Computed values

gas-phase reaction Nb(NtBu)(OEt)3 → Nb(NtBu)(OEt)2 + OEt by CCSD(T)//PBE0-D3(BJ) (remark: not checked against measurements) → bond strength as the dissociation enthalpy at T = 298 K 448.5 kJ/mol
gas-phase reaction GeH3(NMe2) → GeH3 + NMe2 by r²SCAN-D4//PBE0-D3(BJ) (remark: not checked against measurements) → bond strength as the dissociation enthalpy at T = 298 K 267.8 kJ/mol
wurtzite GaN in P63mc, Si on N's site, net spin 0 μB at charge +5 and 1 μB at charge +4 by DD-r²SCAN (remark: it has rearranged away from the named sites; one charge is never the lowest (negative U); the same atoms are lower as another defect; an unsure charge correction; the carrier changes its orbital on the way; such barriers missed their lab check, and real ones can be far lower) → Marcus electron-capture barrier, q = +5 0.91 eV, Eb,p (classical, CC diagram, q = +4 before capture) 0.02 eV, Marcus hole-capture barrier, q = +4 0.00 eV
CH4 adsorbed on Si-terminated tetragonal MoSi2(112) by detailed balance with unit sticking on optB88-vdW//rev-vdW-DF2 (remark: the same calculation in rev-vdW-DF2 missed its lab check on binding energies) → log10 of the desorption rate constant in s⁻¹ at 200 °C 10.8, log10 of the desorption rate constant in s⁻¹ at 300 °C 11.0, log10 of the desorption rate constant in s⁻¹ at 400 °C 11.0
CsCl-type NiAl(110)–Cl–CsCl-type NiAl(110) junction with 3.4 Cl atoms per nm², lower layer first, close-packed rows parallel by r²SCAN (remark: an idealized interface; a lower structure may exist) → σ_Bader(Cl) -2.8 e/nm²
amorphous HfO2 with 6.7 OH per nm², bis(cyclopentadienyl)dimethylhafnium adsorbed on a full inhibitor layer of trimethoxy(propyl)silane (bound by Si(nPr)(OMe)3 + H* → SiC5H13O2* + CH4O; 2.5 per nm²), 1.19 nm² cell by transition-state theory on optB88-vdW//r²SCAN+rVV10 (remark: not checked against measurements; one patch of a glass that a learned potential made; with estimated vibrations) → Ea(molecular desorption, 250 °C) in the Arrhenius rate law 0.78 eV, decadic logarithm of the molecular desorption rate constant in s⁻¹ at 150 °C 8.5, decadic logarithm of the molecular desorption rate constant in s⁻¹ at 250 °C 10.3, decadic logarithm of the molecular desorption rate constant in s⁻¹ at 350 °C 11.5
Ru(0001), with a full layer of H in fcc hollows, C atom (in C9H24NO3Si, which has no bond to the surface; bonded to 3 H and C; one of 3 alike) of reacted (3-aminopropyl)triethoxysilane (turned into C9H24NO3Si (with H from the slab, with no bond to the surface)), coverage 0.63 per nm² by r²SCAN ΔSCF on r²SCAN+rVV10 geometries (remark: not checked against measurements; other products may be lower) → initial-state part of the C 1s shift (relative to C bonded to 3 H and C in gaseous APTES, after adding the adsorbate-free surface's work function) 1.57 eV
reaction Ti(CH3NCH2)(N(CH3)2)3* → Ti(N(CH3)2)3* + CH3NCH2* on Al-terminated Al3Ti(110) by r²SCAN+rVV10//rev-vdW-DF2 (remark: the same calculation in rev-vdW-DF2 missed its lab check; the barrier may be too low, as DFT didn't follow the whole path) → reaction barrier measured from the adsorbed reactant 0.62 eV
the aqueous conversion of [Sn(NO3)(H2O)3]⁺ (roughly square pyramidal, singlet, ligand bound by 2 O) to [Sn(NO3)(H2O)4]⁺ (square pyramidal, singlet, ligand bound by 1 O), balanced by liquid water; ligand, in any protonation state: nitrate by ωB97M-V/SMD//B3LYP-D4 with no outer waters (remark: not checked against measurements) → standard-state Gibbs free energy change (25 °C) 17.5 kJ/mol
amorphous In-Ga-Zn oxide (In:Ga:Zn = 1:3:6), Ga atom (bonded to 4 O at 1.81 to 1.92 Å) (the higher in coupling of 2 such), defect-free, quenched sample 4 by LAK on r²SCAN geometries (remark: such values missed their lab check; a learned potential made the glass; the sign means little, as η is near 1) → quadrupole interaction constant C_Q of the ⁷¹Ga nucleus 18.7 MHz
bare TiN(100), reaction Ru(PhEt)(Et-chd) → Ru(PhEt)* + Et-chd* (Ru(PhEt)(Et-chd) = (1-ethyl-1,4-cyclohexadiene)(ethylbenzene)ruthenium) at a full inhibitor layer of aniline (bound by aniline → C6H6N* + ½ H2; 4.5 per nm²), less one molecule per cell,, 1.78 nm² cell, gas at 10 Pa by transition-state theory on rev-vdW-DF2//r²SCAN+rVV10 (remark: not checked against measurements; a by-product's leaving isn't counted; a higher saddle may lie on the way; from a constrained structure, not a true saddle; its electronic state is in doubt; with estimated vibrations) → log10(net TOF / s⁻¹) at 150 °C, without competing reactions -25.1, log10(net TOF / s⁻¹) at 250 °C, without competing reactions -20.6, log10(net TOF / s⁻¹) at 350 °C, without competing reactions -17.5
gaseous PtOBr⁻, triplet, anion of: bromooxoplatinum by ωB97X-D3(BJ) → q_Hirshfeld(Pt) -0.10 e, q_Hirshfeld(O) -0.43 e, q_Hirshfeld(Br) -0.47 e, Hirshfeld spin on Pt 1.02, Hirshfeld spin on O 0.86, Hirshfeld spin on Br 0.12
cyclo[CH2CH2CH2CH2CH2] adsorbed on Si-terminated NbSi2(10-12) by optB88-vdW//rev-vdW-DF2 (remark: the same calculation in rev-vdW-DF2 missed its lab check) → E_ads (negative if bound) -0.53 eV, reaction energy of formation from gaseous CH4 and gaseous H2 2.95 eV
an O vacancy holding one H in amorphous In-Zn oxide (In:Zn = 1:5), mean over sites by HSE06 (relaxed in HSE06) + transition-state theory with r²SCAN prefactors (remark: a learned potential made the glass; not checked against measurements; in r2SCAN it would probably ionise first at some sites) → common logarithm of the jump frequency in s⁻¹, lowest-barrier step from H on a metal to a hydroxyl group, charge +1, 100 °C -3.3, common logarithm of the jump frequency in s⁻¹, lowest-barrier step from H on a metal to a hydroxyl group, charge +1, 250 °C 1.4, common logarithm of the jump frequency in s⁻¹, lowest-barrier step from H on a metal to a hydroxyl group, charge +1, 400 °C 4.1
Cu2O(100) with 5.6 bridging OH per nm² (a model of copper's native oxide), reaction O-H* + HfCpCl3 → O-HfCl3* + CpH (HfCpCl3 = trichloro(cyclopentadienyl)hafnium), 1.43 nm² cell by HSE06-D3(BJ)//r²SCAN+rVV10 (remark: r2SCAN+rVV10 missed its lab check on barriers; includes a rearrangement of the surface) → transition-state energy relative to the adsorbed state 1.15 eV
metathesis reaction HfCl4 + Al(C2H5)3 → Hf(C2H5)Cl3 + Al(C2H5)2Cl in the gas phase by PBE0-D3(BJ)//ωB97X-D3(BJ) (remark: not checked against measurements) → ΔH_rxn at 298 K 6.8 kJ/mol
amorphous-phase Hf2Si2O5N2, reaction Hf-N + H2O → Hf-OH + H-N of one molecule with one Hf-N bond, at one 2.08 Å bond picked for a low transition state and for a low product, with the attacked Hf bonded to 3 N and 2 O, and the leaving N to 1 Si and 2 Hf at angles of 97° and 117° to the bond by rev-vdW-DF2 on r²SCAN+rVV10 geometries (remark: not checked against measurements; a learned potential made the glass; other bonds change too; the search is unsure in glasses with a metal) → insertion energy of the intact molecule from the gas phase to a site beside the bond in the empty glass -0.68 eV
amorphous In-Ga-Zn oxide (In:Ga:Zn = 2:1:1), O atom (of a hydroxyl; neighbours Ga at 2.12 Å (which has 6 O), In at 2.18 Å (6 O), In at 2.33 Å (6 O); H at 0.978 Å; 0.98 Å from the defect) at interstitial H (charge +1; as a hydroxyl; nearest metals In at 2.6 Å, In at 2.8 Å, Ga at 2.8 Å, In at 2.9 Å and Ga at 3.1 Å) by r²SCAN with a full core hole (remark: such values missed their lab check; a learned potential made the glass) → O K-edge NEXAFS onset shift referenced to the same atom without the defect 2.21 eV, ΔE_centroid (O K-edge XAS, relative to the same atom without the defect) 0.80 eV
an O vacancy with added 2 H near the interface of amorphous Al2O3 on β-Ga2O3(-201), 1.1 Å into the amorphous Al2O3 from interface 1 by HSE (remark: one site in one model; a lower structure may be missing; includes a wider rearrangement of the stack; not checked against measurements) → passivation reaction energy (negative if exothermic) exchanging atoms with H2 molecules (Fermi level at mid-gap of β-Ga2O3) -0.69 eV
gaseous SbH2(vinyl), name: dihydrido(vinyl)antimony by ωB97M-V//ωB97X-D3(BJ) (remark: the ion is at best metastable) → antimony 5p content of the orbital containing the added electron in the relaxed negative ion 49 %, hydrogen 1s content of the orbital containing the added electron in the relaxed negative ion 30 %, carbon 2p content of the orbital containing the added electron in the relaxed negative ion 5 %, weight of the relaxed anion's excess-electron orbital outside the span of the occupied free-atom shells 10 %, excess-electron orbital RMS radius (optimised anion) 2.3 angstrom
La2Ir3Ge5 in Ibam, r²SCAN geometry, c < a < b setting by PBEsol + Boltzmann transport with a constant relaxation time (remark: the same calculation in r2SCAN missed its lab check on Hall coefficients for a constant mean free path) → weak-field ordinary Hall coefficient at 295 K with the magnetic field along the a axis 4.53 ×10⁻¹⁰ m³/C, normal Hall coefficient at 295 K (low field along b, negative for n-type conduction) 1.42 ×10⁻¹⁰ m³/C, ordinary Hall coefficient R0 in the low-field limit (T = 295 K, H ∥ c, negative for electrons) 14.6 ×10⁻¹⁰ m³/C, directionally averaged low-field Hall coefficient R0 at T = 295 K 6.84 ×10⁻¹⁰ m³/C
IGZO (InGaZnO4) in P2/m, Hg substitutional on Ga, ordered cation arrangement, net magnetization 0 μB (q = +1), 1 μB (q = 0) by r²SCAN (remark: a lower electronic state was found; one charge would lose its carrier to a band; such values missed their lab check) → ΔE_rel at q = +1, initial geometry q = 0 0.36 eV, Huang–Rhys factor S for relaxation in charge state +1 from the geometry of charge state 0 6.8, energy of the effective phonon mode at charge +1, 1D configuration coordinate for the +1/0 transition 31 meV, ΔE_rel at q = 0, initial geometry q = +1 0.46 eV, Huang–Rhys factor S for relaxation in charge state 0 from the geometry of charge state +1 8.8, energy of the effective phonon mode at charge 0, 1D configuration coordinate for the +1/0 transition 39 meV
diamond cubic Si in Fd-3m, Ge on Si's site next to interstitial O, charge 0, C1 but nearly Cs symmetry by RPBE at r²SCAN's lattice → average distance between the defect O and its 2 neighbouring Si atoms in a supercell of 64 lattice sites sampled at a single k-point 1.636 angstrom
α-quartz silica, complex of a Mg substitutional on Si and a H interstitial, charge 0, spin 1/2, about C1 symmetry, nucleus: O with 1 Si at 1.61 Å and 1 Mg at 1.89 Å, with the most spin by PBEsol on HSE06 geometries → ¹⁷O isotropic hyperfine coupling constant -13.8 MHz, ¹⁷O anisotropic HFCC A_aniso (A∥ = A_iso + 2A_aniso) -61.2 MHz, ¹⁷O quadrupolar coupling constant CQ -5.74 MHz, spin density integrated over the atom's Voronoi cell 0.409 electrons
polar orthorhombic (Pca21) Hf0.5Zr0.5O2 with La on 12.5% of the cation sites and compensating vacancies on 3.12% of the O sites, Hf14Zr14La4O62 SQS (one configuration), (001) film, in-plane strain +2% biaxial, single domain, long axis labelled 1, polarization axis labelled 3 with its sense taken from the fluorite parent by LDA (remark: not checked against measurements; the polar phase is strongly distorted) → d33,f along the film normal -3.94 pm/V
gas-phase dissociation InMe2(OAc)⁺ → InMe2⁺ + OAc by ωB97M-V//ωB97X-D3(BJ) (remark: not checked against measurements) → ΔE_diss(0 K) 1.83 eV
lead (Pb) in Fm-3m, four-layer hexagonal inclusion on (111), for the two interfaces together by PBEsol on r²SCAN geometries (remark: not checked against measurements) → planar fault energy 99.8 mJ/m²
otherwise H-terminated Si(110), reaction Br* + H* → HBr(g) (recombinative desorption) at two bonded surface atoms (Ge-Br and Ge-H), slab model with a 1.25 nm² lateral cell by HSE06-D3(BJ)//r²SCAN+rVV10 with a CCSD(T) cluster correction (remark: not checked against measurements) → energy change of reaction, final state = separated products 2.42 eV, ΔE(ads. products), pre-desorption reaction energy 2.08 eV, desorption energy of the volatile product 0.34 eV
B2 ruthenium aluminide, Ta substitutional on Al by GGA-PBEsol (remark: not checked against measurements) → principal value of the isotropic elastic dipole tensor, P (positive = expansive) 6.7 eV
MeOH adsorbed on bare RuO2(110), coverage 0.85 per nm², intact by vdW-DF2 (remark: the same calculation in r2SCAN+rVV10 missed its lab check) → adsorption energy E_ads (negative = exothermic) -1.36 eV
breaking of the Al-O bond by NH3(aq) in aluminum silicate modeled as the cluster Al(OH)2(H2O)-OSi(OH)3, 3 additional explicit waters, etchant concentration 1 mol/L, via initial coordination of the entering group to the metal by LC-ωPBE-D3(BJ)/SMD//B3LYP-D4 (remark: this method missed its lab check; the metal has fewer neighbors than in many solids, so may react far more easily than its film; the metal may hold too few waters; ωB97M-V's barriers on metals are below measured ones; forms with a further bridge, which can be much lower, were left out) → ΔG‡(25 °C, largest rise from reactants or any earlier minimum) 55.5 kJ/mol, log10 of the per-bond transition state theory rate in s⁻¹ at 25 °C in 1 M etchant 3.1
diamond (carbon), substitutional Ce, Δμi = 0 for all elements, relative to the elemental phases by HSE (remark: not converged with the cell's size; a hybrid suits this metal reservoir poorly; not checked against measurements) → E_form (EF at midgap) 16.91 eV, favored charge state for the Fermi level at the gap center 0.00 e, formation energy in the +2 charge state with the Fermi level at the valence band maximum 14.90 eV, formation energy in the +1 charge state with the Fermi level at the valence band maximum 15.57 eV, formation energy in the 0 charge state with the Fermi level at the valence band maximum 16.91 eV, formation energy in the -1 charge state with the Fermi level at the valence band maximum 21.65 eV